First-principles data

| Crystal | System | Functional | Remark | Result |
|---|---|---|---|---|
| borophosphosilicate glass (BPSG) with 3 B and 2 P atoms per 14 Si atoms (Si<sub>28</sub>B<sub>6</sub>P<sub>4</sub>O<sub>75</sub> cell) | reaction P=O + H2 → P(H)-OH of one molecule with one P=O bond, at one 1.46 Å bond picked as typical, with the attacked P bonded to 4 O, and the double bond's O to 1 P, in the product | r²SCAN+rVV10 | the glass is a bond-switching model | interatomic separation of the attacked P and the double bond's O 1.61 Å; distance between the attacked P and the attacking H of the molecule 1.42 Å; distance of the transferred hydrogen from the incoming molecule's attacking hydrogen 2.13 Å; distance from the double bond's O to the transferred H 0.97 Å |
| monoclinic (P21/c) Hf0.5Zr0.5O2 | clamped to the polar phase's (101) plane at -1% biaxial strain, in its own lowest orientation, one quasi-random Hf16Zr16O64 cell | r2SCAN | not checked against measurements; the monoclinic phase is strongly distorted | energy relative to the polar orthorhombic Pca2_1 film 33.7 meV per formula unit |